DFT results

With DFT-r2SCAN, we obtain for a neutral Sb-on-As antisite (site 1 of 2) in In4PAs2Sb in P3m1 (32-atom cell) an average nearest-neighbor outward relaxation at the defect site of 0.115 angstrom and a greatest distance moved by any host atom of 0.137 angstrom. Calculations on a neutral Cu vacancy (V_Cu) (4-fold site) in cuprous oxide in R-3m (24-atom cell) with DFT-PBEsol yield an average nearest-neighbor outward relaxation at the defect site of -0.004 angstrom and a greatest distance moved by any host atom of 0.074 angstrom. With DFT-PBEsol, we obtain for a neutral B vacancy (V_B) (site 4 of 5) in AlB₅As₆ in Pm (24-atom cell) an average nearest-neighbor outward relaxation at the defect site of -0.037 angstrom and a greatest distance moved by any host atom of 0.122 angstrom. Calculations on a neutral Te vacancy (V_Te) (site 3 of 4) in SnGe₃Te₄ in Cm (32-atom cell) with DFT-PBEsol yield an average nearest-neighbor outward relaxation at the defect site of -0.731 angstrom and a greatest distance moved by any host atom of 3.324 angstrom. With DFT-PBEsol, we obtain for a neutral Ti vacancy (V_Ti) (3-fold site) in titanium tantalum aluminum carbide Ti₃Ta₃Al₂C₄ in P-3m1 (48-atom cell) an average nearest-neighbor outward relaxation at the defect site of 0.031 angstrom and a greatest distance moved by any host atom of 0.056 angstrom. Calculations on a neutral Si vacancy (next to 1 Mo, 6 Si, 4 Ti and 1 W) in Ti2WMoSi4 in Pmm2 (32-atom cell) with DFT-PBEsol yield an average nearest-neighbor outward relaxation at the defect site of -0.102 angstrom and a greatest distance moved by any host atom of 0.583 angstrom. Calculations on a neutral Zn vacancy (V_Zn) in wurtzite zinc telluride in P6₃mc (36-atom cell) with DFT-PBEsol yield an average nearest-neighbor outward relaxation at the defect site of -0.181 angstrom and a greatest distance moved by any host atom of 0.229 angstrom. With DFT-r2SCAN, we obtain for a neutral Al vacancy (V_Al) in intermetallic Al₂Pd₃ in I4/mmm (25-atom cell) an average nearest-neighbor outward relaxation at the defect site of -0.032 angstrom and a greatest distance moved by any host atom of 0.069 angstrom. With DFT-PBEsol, we obtain for a neutral As vacancy (V_As) (site 2 of 4) in AgCu₃As₄S₄ in Pm (24-atom cell) an average nearest-neighbor outward relaxation at the defect site of -0.113 angstrom and a greatest distance moved by any host atom of 0.644 angstrom. Calculations on a neutral Si vacancy (V_Si) (site 5 of 5) in SnGeSi₁₄ in P-42m (32-atom cell) with DFT-PBEsol yield an average nearest-neighbor outward relaxation at the defect site of -0.427 angstrom and a greatest distance moved by any host atom of 0.450 angstrom. With DFT-r2SCAN, we obtain for a neutral Zn-on-Mg antisite in C15 MgZn2 in Fd-3m (24-atom cell) an average nearest-neighbor outward relaxation at the defect site of -0.011 angstrom and a greatest distance moved by any host atom of 0.060 angstrom. With DFT-PBEsol, we obtain for a neutral Rb-on-K antisite in KRb2Au3Sb2 in R-3m (32-atom cell) an average nearest-neighbor outward relaxation at the defect site of 0.006 angstrom and a greatest distance moved by any host atom of 0.015 angstrom. Calculations on a neutral Ge vacancy (V_Ge) (next to 1 Ge and 3 Sn) in tin germanide SnGe in P2₁/m (24-atom cell) with DFT-PBE yield an average nearest-neighbor outward relaxation at the defect site of -0.366 angstrom and a greatest distance moved by any host atom of 0.431 angstrom. Calculations on a neutral In vacancy (V_In) in indium gallium sulfide InGaS₂ in Pmn2₁ (32-atom cell) with DFT-PBEsol yield an average nearest-neighbor outward relaxation at the defect site of 0.225 angstrom and a greatest distance moved by any host atom of 0.560 angstrom. With DFT-r2SCAN, we obtain for a neutral Si-on-Ni antisite in RuNiSi2 in P21 (32-atom cell) an average nearest-neighbor outward relaxation at the defect site of 0.040 angstrom and a greatest distance moved by any host atom of 0.217 angstrom. With DFT-PBE, we obtain for a neutral Si vacancy (V_Si) (site 5 of 5) in cobalt nickel silicide Co₄NiSi₁₀ in P-1 (30-atom cell) an average nearest-neighbor outward relaxation at the defect site of -0.110 angstrom and a greatest distance moved by any host atom of 0.166 angstrom.